Calculated properties

crystal, space group, method, calculated smallest direct gap [eV]
BaCuP, I41md, HSE06, 0.942